When RuAl (CsCl prototype), Σ3 (112)[1-10] symmetric tilt grain boundary, Ni on Al site (1 solute atom per 0.87 nm²) is calculated with RPBE (remark: not checked against measurements; a lower, rearranged form isn't counted), the segregation energy from a substitutional site in bulk RuAl (negative if bound) (most stable site) is -0.25 eV.
When Mn substituting for Ru at the metastable form of the coincidence interface of RuAl(110) with O-terminated α-quartz SiO2(0001) (substituting on the most compressed Ru site, one solute atom per 1.26 nm², matched at 10:6 surface cells, rotated by 0°, SiO2 strained by 1.1% and -1%) is calculated with r²SCAN (remark: not checked against measurements; an idealized interface, with no sites tried inside the SiO2; the partner has distorted; the clean interface may be only metastable; the host has moments that may be an artifact; the interface was relaxed in a higher electronic state), the segregation energy from a substitutional site in bulk RuAl (negative if bound) is 0.22 eV.
When Cl substituting for Ru at the coincidence interface of RuAl(110) with Ti-terminated TiN(111) (one solute atom per 1.64 nm², matched at 13:21 surface cells, rotated by 11.3°, TiN strained by 1.7% and -1.2%) is calculated with RPBE (remark: not checked against measurements; an idealized interface, with no sites tried inside the TiN), the segregation energy from a substitutional site in bulk RuAl (negative if bound) (most stable site) is -1.31 eV.